Calculated properties

Q: What does r2SCAN give for interstitial lithium diffusion in hexagonal Ti5Si3 (pentatitanium trisilicide) (space group P6_3/mcm)?
A: The magnetic moment of Li (in the lowest state) is 0.0 μB, the relaxation volume (in the lowest state) is 11.4 Å³, the shortest Li-Ti distance (in the lowest state) is 2.38 Å and the shortest Li-Si distance (in the lowest state) is 3.03 Å.